Computed values

| compound | case | functional | remark | log10(k/s⁻¹) from the adsorbed state at 300 °C | log10(k/s⁻¹) from the adsorbed state at 400 °C |
|---|---|---|---|---|---|
| OH-terminated α-cristobalite SiO₂(101) with 4.9 OH nm⁻² as single silanols | reaction O-H* + SiH3Me → O-SiH2Me* + H2 (first ligand exchange), simulation box cross-sectional area: 1.63 nm2 | transition-state theory on HSE06-D3(BJ)//r2SCAN+rVV10 with a CCSD(T) cluster correction | r2SCAN+rVV10 missed its lab check on barriers | -4.0 | -1.8 |